Calculated properties

Formula; Case; Theory; Remark; ²⁹Si isotropic hf coupling (Axx + Ayy + Azz)/3 [MHz]; Axial spin-dipolar term b of the ²⁹Si A-tensor (A∥ = a_iso + 2b) [MHz]
diamond cubic silicon; (Al_Si–O_i) defect complex, charge 0, spin 1/2, about Cs symmetry, nucleus: Si with 3 Si at 2.32 to 2.35 Å and 1 Al at 2.39 Å, 4.17 Å from the atom with the most spin, mean of 2 alike; HSE06; "this charge is never the stable one; probably depends on the cell's size; sensitive to the k-mesh; the isotropic part lacks core polarization"; -7.25; -4.65